DFT results

- 2H-CuYO$_2$ [P6$_3$/mmc], under biaxial strain of -0.8% in the (10-10) plane: vdW-DF3-opt1 calculated band gap 2.68 eV; vs lab value: unstrained CuYO2 (phase not stated): optical gap 3.5 eV
- CdZnSi2Sb2P2 [C2]: SevenNet-l3i5 (machine-learned potential) bulk modulus B 58 GPa
- wurtz-stannite CdAg$_2$SiS$_4$, strained +2.4% in shear between [010] and [100]: PET-OMAD-S (machine-learned potential) (remark: without LO-TO splitting) highest optical phonon frequency at Γ 511 cm⁻¹
- Al$_2$In$_3$AsSb$_4$ [R3m], under biaxial strain of -1% in the (0001) plane: DFT (r2SCAN) E(ε) − E(0) 2.154 meV per atom, average in-plane stress (tensile positive) -1.114 GPa
- Mg2Cd2Se3Te [Pm]: HISS calculated direct gap E$_g$,dir 2.290 eV
- ZrCs$_2$Br$_5$I [I4mm]: PET-MAD-S 1.6 (machine-learned potential) (remark: without LO-TO splitting) highest optical phonon frequency at Γ 224 cm⁻¹
- TlHI$_2$ [C2/c]: LAK (remark: doubtful: it includes the strain energy of another functional's geometry) enthalpy of formation -0.50 eV per atom
- Sc$_2$Y$_2$Ge$_2$N [I4/mmm]: hybrid DFT (HSE06) density of states within about 0.2 eV of the Fermi energy 0.584 states/eV per atom
- Ir$_7$V [Fm-3m]: SevenNet-0 (machine-learned potential) cell volume per atom 14.4 Å³/atom
- In$_2$Fr$_2$I$_3$Br [Pm]: DFT-PBEsol ρ 5.050 g/cm3, average nearest-neighbor distance ⟨d$_{NN}$⟩ 3.466 Å, a-axis lattice constant 8.794 Å, unit-cell edge length b 5.077 Å, cell parameter along the c axis 8.866 Å, cell angle beta (conventional cell) 109.3 °
- CuSrLiCl$_3$F$_3$ [P1]: HISS (remark: not the ground state) total magnetic moment per atom 0.22 μB/atom
- Al$_2$GaZr [I4/mmm]: optB88-vdW cell volume per atom 17.9 Å³/atom
- ThSrF$_6$ [Fm-3m]: DD-r2SCANH calculated direct gap E$_g$,dir 12.87 eV
- Ta$_2$GeB [P6$_3$/mmc]: DFT-PBEsol resistivity ρ at 300 K 20.2 μΩ·cm
- CuTiY [P4/nmm]: r2SCAN+D3(BJ) cell volume per atom 19.8 Å³/atom
- ReFeCo [P3m1]: HLE17 density of states within about 0.2 eV of the Fermi energy 1.153 states/eV per atom, avg. Fermi velocity v$_F$ 3.437 10⁵ m/s, spin polarization around the Fermi energy -35.88 %, highest spin magnetic moment among all atomic sites 2.744 Bohr magnetons